When Hf₅NbB₄ in P4/m is calculated with mBEEF, the formation energy is -0.48 eV atom⁻¹.
When an ultrathin sheet of Ni₅AlSe₂ in I4/mmm (1-layer) is calculated with HSE06+D3(BJ) (remark: doubtful: it includes the strain energy of another functional's geometry), the formation energy is -0.34 eV atom⁻¹.
We ran vdW-DF3-opt2 on Rh2ZnIn5 in P42/m (remark: doubtful: it includes the strain energy of another functional's geometry) and found that its formation energy is -0.29 eV atom⁻¹.
We ran DFT (r2SCAN) on ScPd₄ZnInGa in Immm and found that its formation energy is -0.69 eV atom⁻¹.